HSEsol gives Mn3Co2 (C2/c) a theoretical band gap of 0.00 eV.
GFN1-xTB (tight binding) gives Ga4NPAs2 (I-42m) a volume of 20.5 Å³ per atom.
HSEsol predicts that orthorhombic La-Ru-Zn compound La4RuZn3 (No. 25) has a volume of 25.7 Å³ per atom.
r2SCAN gives trigonal SrIrPdO6 (strontium iridium palladium oxide) (No. 149) a volume of 14.1 Å³ per atom.
TM gives cubic Lu6In2N (lutetium indium nitride) (No. 225) a theoretical band gap of 0.00 eV.
r2SCAN+D4 predicts that cubic CdS (No. 216) has a theoretical smallest direct gap of 1.569 eV. Experimentally, it has a band gap of 2.42 eV (sphalerite, 298 K).
HSE06 gives monoclinic Co-Cu-Al compound CoCu6Al7 (No. 10) a volume of 12.9 Å³ per atom.
SevenNet-0 (machine-learned potential) gives tetragonal ordered ZnS0.2Te0.8 (No. 82) a shear modulus (Hill average) of 14.67 GPa, a Young's modulus (Hill average) of 39.79 GPa, an elastic constant C11 of 62.28 GPa, an elastic constant C12 of 34.85 GPa, an elastic constant C13 of 40.14 GPa and an elastic constant C33 of 58.37 GPa.
PBEsol+SOC gives tetragonal CaLaSe2 (calcium lanthanum selenide) (No. 123) ((001) biaxial strain, ε = -0.75%) a density of states within about 0.2 eV of the Fermi level of 0.339 states/eV per atom, a mean Fermi velocity of 7.053 10⁵ m/s, an energy relative to the unstrained cell of 1.680 meV/atom and a mean in-plane stress, positive in tension of -1.376 GPa.
EAM (force field) gives Fe4Ag3Pt2 (Imm2) (remark: without LO-TO splitting) a highest zone-center phonon of 256 cm⁻¹.
PBEsol gives tetragonal SrCaFeGeO6 (No. 129) a density of states within about 0.4 eV of the Fermi level of 0.231 states/eV per atom and an energy relative to the F-43m order of -30.44 meV/atom.
r2SCAN predicts that orthorhombic Mn-Ir-Rh compound Mn2Ir5Rh5 (No. 47) (shear strain of +1.5% between the [010] and [100] directions) has a theoretical band gap of 0.00 eV.
MACE-MPA-0 (machine-learned potential) predicts that WMoSi3C5 (R3m) has a shear modulus (Hill average) of 92.53 GPa, a Young's modulus (Hill average) of 235.8 GPa, an elastic constant C11 of 314.7 GPa, an elastic constant C12 of 91.36 GPa, an elastic constant C13 of 112.8 GPa and an elastic constant C33 of 305.1 GPa.
rev-vdW-DF2 predicts that tetragonal Ta-Ir compound TaIr3 (No. 139) (remark: doubtful: it includes the strain energy of another functional's geometry) has a formation energy of -0.63 eV per atom.
revPBE0 predicts that cubic Sc5AgS8 (scandium silver sulfide) (No. 216) ((111) biaxial strain, ε = +1%) has a theoretical smallest direct gap of 3.179 eV.
PBEsol gives SrO6Br2 (C2/c) a transverse speed of sound in a polycrystal of 2.128 km/s and an elastic Debye temperature of 278.5 K.